1. intermetallic TaWMo2 (space group Immm, #71): r2SCAN+SOC density of states within about 0.2 eV of the Fermi level 0.387 states/eV per atom, mean Fermi velocity 7.555 10⁵ m/s
2. intermetallic Cu3In2 (space group P-3m1, #164), (0001) surface plane, 5.4 Å slab: vdW-DF3-opt1 (remark: doubtful) density of states within about 0.2 eV of the Fermi level 0.428 states/eV per atom